DFT results

[HSE06-D3(BJ)//r2SCAN+rVV10] α-cristobalite SiO2(101) with a surface OCH3 density of 4.9 nm⁻², etch step (*O)3Si(OCH3) + HCl(g) → (*O)3SiCl + CH3OH(g) (HCl replacing OCH3), 1.63 nm² slab model: slab LUMO energy vs. vacuum after reaction, with any gas-phase product removed = -0.62 eV